Task: estimate the r2SCAN result for CdScCsCl₆ (space group P312) (remark: doubtful).
Answer: hole mass (harmonic mean over directions) 6.642 m_e

Q: What does SevenNet-l3i5 (machine-learned potential) give for Ti2Ag (space group I4/mmm) (-1% uniaxial strain along [001])?
A: The volume is 17 Å³ per atom.